Calculated properties

BeMnTe₂ (I4̄2d, no. 122)
functional: HSE06
remark: not the ground state
volume per atom: 27.1 Å³ per atom

LaMoN₃ (P2₁/m, no. 11), under biaxial strain of -1% in the (001) plane
functional: CHGNet 0.3.0 (machine-learned potential)
volume per atom: 17.1 Å³ per atom

MgIr2Sn2 (Pmmn)
functional: HSE12s
volume per atom: 18.5 Å³ per atom

FeO₆Sc₃ (R3̄, no. 148)
functional: PBEsol
remark: not the ground state
volume per atom: 11.4 Å³ per atom

S₄Sb₃ (P6₃/m, no. 176)
functional: HSEsol
volume per atom: 23.9 Å³ per atom

GaN₃ScY (Imm2, no. 44), under 2.5 GPa
functional: PBEsol
volume per atom: 11.6 Å³ per atom

AuPt₂Sc (P4/mmm, no. 123)
functional: WC
volume per atom: 16.1 Å³ per atom

CoGeZr (Pnma, no. 62)
functional: MACE-MPA-0 (machine-learned potential)
volume per atom: 15.7 Å³ per atom